DFT results

| Compound | Symmetry | Case | Theory | Remark | Result |
|---|---|---|---|---|---|
| InGaZnO4 (amorphous, surface OH: 6.9 nm⁻²) | - | band of the antisymmetric C-H stretch of CH3 bonded to C (6 modes per cell) at the reacting site after the step O-H* + Si(OEt)4 → O-Si(OEt)3* + EtOH, in-plane cell area of 1.2 nm² | DFT-PBEsol | one small patch, and a learned potential made the glass; the product may have lower forms | average interatomic distance in the bonds that stretch 1.104 Å |
| RhSi | Pnma | interstitial Cl, Cl takes a site of Si and pushes that atom out, under 1 bar of Cl2, if no compound forms | DFT-r2SCAN | not checked against measurements | log₁₀ solubility of Cl (Cl/host atomic ratio) at 100 °C -72.4; log₁₀ solubility of Cl (Cl/host atomic ratio) at 400 °C -42.2; log₁₀ solubility of Cl (Cl/host atomic ratio) at 800 °C -28.1 |
| α-quartz O2Si | - | aluminum-sodium pair (Al_Si–Na_i), charge +1, spin 1/2, about C1 symmetry, nucleus: O with 2 Si at 1.61 to 1.62 Å, 4.97 Å from the atom with the most spin | DD-PBE0 on HSE06 geometries | HSE06, which gave the structure, may spread the hole too far | isotropic part of the ¹⁷O hyperfine tensor -2.27 MHz; anisotropic part b of the ¹⁷O hyperfine interaction (A∥ = a_iso + 2b) -0.85 MHz; ¹⁷O C_Q -5.49 MHz; Voronoi spin population of the atom 0.004 electrons |
| Zr on Ta's site in amorphous Ru37Ta37N26 | - | mean over sites | DFT-r2SCAN | a learned potential made the glass | electrons lost by Zr according to Bader charge analysis 1.87 e; Bader volume of Zr 12.3 Å^3; magnetic moment of the zirconium atom, m(Zr) 0 μ_B; d_NN of Zr 2.14 Å |
| hydroxylated m-HfO2(-111) with 2.3 terminal OH, 2.3 bridging OH and 2.3 H2O per nm² | - | F atom (bonded to 2 Hf of the surface) of reacted XeF2 (split into Xe (with no bond to the surface) and 2 × F (on Hf)), θ = 0.76 nm⁻² | HSE06 ΔSCF on r²SCAN+rVV10 geometries | not checked against measurements; other products may be lower | F 1s XPS chemical shift referenced to the F atom bonded to Xe in the free XeF2 molecule -1.70 eV |
| Cl adsorbed on clean Co(0001), coverage 4.8 nm⁻² | - | reaction HCl(g) → Cl(surface) + 1/2 H2(g), surface area of 0.63 nm² per cell | r²SCAN+rVV10 | this method missed its lab check | mean reaction energy between zero coverage and this coverage -1.71 eV |
| clean, distorted cubic TaN(100) surface | - | Cl atom (bonded to Si, and to Ta of the surface; one of 3 alike) of intact adsorbed SiHCl3, θ = 0.65 nm⁻² | r²SCAN ΔSCF on r²SCAN+rVV10 geometries | not checked against measurements; the thin slab distorts; the surface is metastable, as it has a lower form; partly dissociated, with a bond stretched by over 18%; the slab is probably too thin, so it may be 0.4 eV off; at best metastable, as a reacted form is lower | Cl 2p3/2 binding energy shift relative to Cl bonded to Si in gas-phase SiHCl3 (work function of the adsorbate-free surface added) -3.97 eV; Cl 2p3/2 BE shift, initial-state part (adsorbate-free surface WF added, reference: Cl bonded to Si in gas-phase SiHCl3) -1.22 eV; Cl 2p3/2 BE shift due to final-state effects, referenced to Cl bound to Si in SiHCl3 vapor (WF of the adsorbate-free surface added to the BE) -2.75 eV |
| a-SiCN:H with 21 at.% H (modeled as Si46N32C26H28) | - | reaction Si-N + HCl → Si-Cl + H-N of one molecule with one Si-N bond, one site selected as typical, initial bond length 1.73 Å, attacked Si linked to 2 N and 2 C, leaving-group N to 3 Si at 121° and 122° to the bond being broken | PBE0-D3(BJ) on r²SCAN+rVV10 geometries | the glass is a bond-switching model; this glass's gap and easiest reactions may be those of defects | theoretical zone-centre energy gap of the cell prior to the molecule's arrival 4.64 eV; theoretical band gap E_g of the simulation cell (Γ point, pre-reactive complex) 4.62 eV |
| cubic MgSe4Zn3 | P-43m, cubic | fluorine interstitial, alloy with ordered site occupancies | DFT-r2SCAN | - | nearest-neighbor F-Mg distance (charge state +1) 1.93 Å |
| O adsorbed on clean Ta(110), coverage 3.3 nm⁻² | - | removal of one surface atom as Ta(g), surface area of 0.92 nm² per cell | r²SCAN+rVV10 | not checked against measurements; an upper bound | removal energy at the easiest site found, with any ligands taken from the surface 9.78 eV |
| C-type O3Sc2 | - | aluminum atom occupying a scandium lattice site, 6-coordinate Sc site, mean Sc–O bond length 2.12 Å, spin-only moments 1 μB (charge +1) and 0 μB (charge 0), charge 0 in a higher-lying local minimum | DD-r²SCAN | - | mass-weighted atomic displacement between the relaxed +1 and 0 charge states 2.82 amu^½ Å; peak atomic displacement for the +1/0 charge-state pair 0.41 Å |
| MgO | - | cobalt atom occupying a magnesium lattice site, charge 0, spin 3/2, about D2h symmetry, nucleus: Co with 6 O at 2.12 to 2.13 Å, part of the defect and with the most spin | r²SCAN on HSE06 geometries | transition-metal guests' couplings missed their lab check; the orbital term is left out, and may be large; in a test radical the isotropic part was over 25% off the all-electron value | isotropic HFC a_iso for cobalt-59 -146 MHz; b(⁵⁹Co) (defined by A_∥ = a + 2b) -30.9 MHz |